Within PBE, AlN (+1.5% (0001) biaxial strain, out-of-plane dimension fixed) is found to have a theoretical smallest valence-to-conduction band gap at the same k-point of 3.729 eV. As measured, unstrained AlN (wurtzite, P63mc) has a band gap of 6.2 eV (298 K).

MgO2 (Fm-3m) was studied in PBE, where its formation enthalpy equals -1.0 eV per atom. When MgO2 (Pa-3) is measured, the formation enthalpy is -148.9 kcal/mol (298 K).

Within HSE06@PBE, ordered Sn0.5Si4.5C (P3) (under biaxial strain of +2% in the (0001) plane) is found to have a theoretical bandgap of 1.1 eV.

RuIrO4 (P21/c) (under biaxial strain of -3% in the (001) plane) was studied in r2SCAN, where its V/N equals 9 Å³/atom.